DFT results

[r²SCAN] rutile germania, defect pair of hydrogen in an interstitial position and an arsenic-for-germanium substitution, charge 0, C1 symmetry, local vibrational mode: the highest of 2, mainly a stretch of O-H: H→D isotope shift of the defect's harmonic vibrational frequency = -929.1 1/cm, H/D wavenumber ratio in the harmonic approximation on deuteration of the defect = 1.374, harmonic wavenumber shift Δν for ¹⁸O-for-¹⁶O substitution at one oxygen atom 0.98 Å from the defect's hydrogen = -10.9 1/cm
[r²SCAN] zinc-blende Si0.5Ge0.5, defect pair of hydrogen in an interstitial position and a carbon-for-silicon substitution, an ordered alloy, charge 0, C3v symmetry, local vibrational mode: the 2nd highest of 4, a bend or wag of H across its bond to C, 2-fold degenerate: H→D isotope shift of the defect's harmonic vibrational frequency = -236.4 1/cm, H/D wavenumber ratio in the harmonic approximation on deuteration of the defect = 1.336, ¹²C→¹³C isotope shift of the harmonic frequency for the defect's C atom = -2.5 1/cm